## a free-standing (100) film of 3 cation layers cut from anatase (I41/amd) TiO2, bare
HSE06 on r2SCAN+rVV10 geometries results
remark: not checked against measurements; it may have no barrier to the lower form; these methods wrongly put other TiO2 phases below rutile; only metastable
energy difference ΔE relative to the bulk tetragonal rutile (P42/mnm) phase: 497.3 meV per cation